According to DD-PBE0 on HSE06 geometries, the Zr_Hf–Zr_Hf complex in orthorhombic hafnium(IV) oxide (Pca21, orthorhombic) (charge -1, spin 1/2, about C1 symmetry, nucleus: Zr with 7 O at 2.08 to 2.40 Å, part of the defect, 3.23 Å from the atom with the most spin) (remark: the electron may be partly the host's own) has a net spin within the atom's Voronoi cell of 0.285 electrons.
At the PBE0-D3(BJ)/SMD//B3LYP-D4 level, the Si-Ge bond-breaking step in wet etching of SiGe (modeled by the SiF3-Ge(GeH3)3 cluster) by liquid water (neat H₂O, associative path, 3 added explicit H₂O) (remark: this method missed its lab check) shows a free energy of the pre-reaction complex with respect to the isolated reactants at 25 °C of 27.5 kJ mol⁻¹, a relative Gibbs energy of TS1 (Si-O bond forming and H transfer, 25 °C, separated reactants taken as zero) of 58.7 kJ mol⁻¹, a free energy of intermediate 1 (adduct) at 25 °C with respect to the separated reactants of 14.8 kJ mol⁻¹, a ΔG_TS2 relative to the free reactants (Si-Ge breaking, T = 25 °C) of 70.5 kJ mol⁻¹, a Gibbs free energy of the second intermediate (bond cleaved, new group on the central atom) relative to the separated reactants at 25 °C of 50.4 kJ mol⁻¹ and a product-complex free energy at 25 °C, referenced to the free reactants of -50.8 kJ mol⁻¹.
At the r2SCAN+rVV10 level, the etch step H(g) → H (on the site's neighbour Si), with the surface's Ge-Si parted (the first reaction of H• near the Ge-Si back bond of (*Si)2(*SiCl)GeCl) on Cl/Si0.5Ge0.5(100)-(2×1) at a coverage of one Cl on each dimer atom (near the site: one Si that starts bonded to Si at 2.34, Ge at 2.39, Ge at 2.40 and Ge at 2.40 Å, 1.22 nm² cell) (remark: one random arrangement of the alloy) shows a length of the newly formed Si–H bond in the product of 1.51 angstrom.
According to rev-vdW-DF2//r2SCAN+rVV10, the ligand transfer F* + SiF3Cl → Cl* + SiF4, which hands Cl to a top Zn atom (originally bonded to 4 F and 1 O) on F-terminated wurtzite ZnO(10-10) with 11.9 F/nm² (surface area of 1.34 nm² per cell) (remark: not checked against measurements; other bonds change too; the product has a lower form; the surface is metastable, as it has a lower form) has a ΔEr from isolated reactants to desorbed products of -0.24 eV and a product desorption energy of 0.36 eV.
At the r2SCAN+rVV10 level, the reaction Ta-O-H* + SiH3(NiPr2) → Ta-O-SiH3* + HNiPr2 (next cycle's ligand exchange; following O-H* + TaCl5 → O-TaCl4* + HCl and then O-TaCl4* + H2O → O-TaCl3(OH)* + HCl and then O-TaCl3(OH)* + H2O → O-TaCl2(OH)2* + HCl and then O-TaCl2(OH)2* + H2O → O-TaCl(OH)3* + HCl and then O-TaCl(OH)3* + H2O → O-Ta(OH)4* + HCl; the grafted Ta is bonded to one O and one OH of the surface) on low-cristobalite SiO2(101) carrying 4.9 single (Q³) SiOH groups per 100 Å² (in-plane supercell area of 1.63 nm²) shows a top of the slab's occupied states referenced to vacuum before the step of -7.53 eV, an energy of the slab's lowest unoccupied state relative to the vacuum level before reaction of -1.79 eV, an energy of the slab's highest occupied state with respect to vacuum after reaction and desorption of any gaseous byproduct of -7.65 eV and a lowest unoccupied orbital energy of the slab on the vacuum scale after the step, once any gaseous product has left of -1.91 eV.
According to PBEsol on HSE06 geometries, In on P's site in zinc-blende InP (F-43m) (charge -1, spin 1/2, about Cs symmetry, nucleus: P with 4 In at 2.54 to 2.57 Å, 4.32 Å from the atom with the most spin) has a net spin within the atom's Voronoi cell of 0.036 electrons.
According to HSE06 hybrid DFT, Sb_Se point defect in a free-standing Cairo-pentagonal PdSe2 monolayer (remark: such sites, shapes and spins missed their lab check) has a net spin magnetic moment (q = -1) of 0.0 μ_B, a nearest-neighbor distance of the Sb atom (to Pd) in the -1 charge state of 2.58 angstrom and a net Bader charge of Sb in the -1 charge state of 0.55 e.
At the one-shot HSE06 on r2SCAN+rVV10 orbitals and geometries level, an unsupported (001) nanosheet comprising 6 cationic layers of m-Hf0.5Zr0.5O2 (P21/c) (Hf/Zr alternating planes, 2×1 cell, bare surfaces, 1 Be_Hf and 1 V_O per 53 Å² cell, dopants in the surface cation layer of the face whose vacuum level was lower before doping) (remark: not checked against measurements; the k-mesh can miss a band edge) shows an ionization potential, face with the higher vacuum level before doping of 8.49 eV, an ionization energy of the face with the lower pre-doping vacuum level of 7.79 eV, an EA of the face with the higher vacuum level before doping of 3.26 eV, a χ at the face whose vacuum level was lower before doping of 2.55 eV and a theoretical band gap (counting any surface states) of 5.2 eV.
At the r2SCAN meta-GGA level, cubic elemental ruthenium (Fm-3m, cubic) (pure shear stress on the (111) plane in the [11-2] direction) (remark: not checked against measurements; in r2SCAN an instability sets in before the peak) shows an engineering shear strain γ at the ideal shear strength of 21 %.
At the HSE06 on r2SCAN+rVV10 geometries level, planar-constrained hexagonal h-Al0.75Sc0.25N with 4.17% of the cations replaced by Mg and 4.17% by Zr (fully relaxed Al32Sc12Zr2Mg2N48 supercell, one special quasi-random structure) (remark: not checked against measurements) shows an energy referenced to the wurtzite polymorph of 80.0 meV per formula unit.
At the ωB97X-D3(BJ) level, the gas-phase ligand exchange MoO2(acac)2 + SiH2I2 → MoO2(acac)I + SiH2IOC(CH3)(CHC(CH3)(O)) (acac: acetylacetonate) shows a ΔrS(298 K, 1 bar) of 23.8 J/(mol K) and a change in zero-point energy on reaction of 2.5 kJ mol⁻¹.
According to rev-vdW-DF2 with HSE06 band edges, the Ni_Zn defect in cubic ordered Mg0.125Zn0.875Se (F-43m, cubic) (ordered alloy, 24g site with 4-fold Se coordination, mean distance 2.46 Å, atoms exchanged with the pure elemental phases) (remark: not checked against measurements) has a formation energy with the Fermi level at midgap of 1.85 eV and a lowest-formation-energy charge state at midgap of 0.00 e.